Within PBEsol, LiTlMoF6 [P312] is found to have an elastic stiffness constant C13 of 19.65 GPa, an elastic stiffness constant C33 of 38.74 GPa, an elastic stiffness constant C44 of 12.25 GPa, a largest local magnetic moment (spin contribution) of 1.237 μ_B, a Poisson's ratio νH in the Hill approximation of 0.370 and a polycrystalline P-wave velocity of 2.851 km s⁻¹.

Within PBEsol, BeHgMnTe3 [Imm2, orthorhombic] (remark: not the ground state) is found to have a G_VRH of 16.53 GPa, a polycrystalline Young's modulus (Hill) of 44.46 GPa, a largest local magnetic moment (spin contribution) of 4.296 μ_B, a Poisson's ratio νH in the Hill approximation of 0.345, a polycrystalline P-wave velocity of 3.336 km s⁻¹ and a polycrystalline shear wave velocity of 1.623 km s⁻¹.

K2HgSiS4 [I-42m] was studied in PBEsol, where its E_form equals -0.79 eV atom⁻¹.

Within HSE12s, Mn2AlGe [I4mm, tetragonal] is found to have a volume per atom of 13.1 Å^3/atom.